Formula  Symmetry  Case  Functional  Remark  Work function [eV]
ZnPtSr(10-10) surface  #189  slab thickness = 18.8 Å  HSE06  -  2.27
IrPTe(001) surface  #14  slab thickness = 9.1 Å  TPSS  -  4.56
CuRh3Sc4(110) surface  #123  slab thickness = 6.7 Å  PBEsol  -  3.97
Cu3Ni(110) surface  #123  slab thickness = 8.8 Å  HSE06  -  4.55
Ca4YIn5  P4/mmm  (110) surface, 8.0 Å film  HSE06  doubtful: the cells may differ in a second way, such as a distortion that only some of them made, so their differences needn't come from the stated change  3.61
Al3Cu7(110) surface  #12  slab thickness = 7.1 Å  HSE06  doubtful: the cells may differ in a second way, such as a distortion that only some of them made, so their differences needn't come from the stated change  4.40
RuCoNiAl  -  (100) film, about 7 Å thick  r2SCAN  doubtful  4.50
plutonium(III) oxysulfide(11-20) surface  #164  slab thickness = 7.6 Å  r2SCAN  doubtful: the cell isn't fully relaxed  2.63
Y3Ni2AuIn3  P-62m  (10-10) surface, 6.5 Å film  AM05  -  2.75
SnNiMn(10-10) surface  #194  slab thickness = 11.2 Å  r2SCAN  -  4.70
AlCuNi(110) surface  #107  slab thickness = 6.2 Å  LDA  -  4.90
Pt2SrSi(11-20) surface  #180  slab thickness = 10.3 Å  r2SCAN  -  3.69
Pt2GdGe2(100) surface  #129  slab thickness = 8.5 Å  PBEsol  -  4.26
SrBa(311) surface  #227  slab thickness = 11.5 Å  MS1  -  2.37
In4ScY3  -  (110)-oriented slab, thickness: approx. 10 Å  PBEsol  -  3.60
GaRhSr(101) surface  #129  slab thickness = 3.7 Å  r²SCAN+SOC  -  3.17
Cu4Ag3(11-20) surface  #166  slab thickness = 4.1 Å  WC  doubtful: the k-mesh, or the interpolation on it, may be too coarse  4.28
MoAg2Br6  -  neutral Mo_Ag defect in a sheet, 36-atom supercell  r2SCAN  -  6.22
SnZn2Au8(100) surface  #12  slab thickness = 14.1 Å  HSE06  -  4.86
Al4Ga2La(100) surface  #65  slab thickness = 4.2 Å  HSE06  -  3.99
In2PSb(010) surface  #11  slab thickness = 11.0 Å  PBEsol  -  4.23
AlNiCo2(100) surface  #119  slab thickness = 5.4 Å  r2SCAN  doubtful  4.54
Cu5Pd4(110) surface  #139  slab thickness = 5.7 Å  r2SCAN  -  4.69
LaPtBN  P4/nmm  (100) surface, 5.7 Å film  r²SCAN+SOC  -  2.96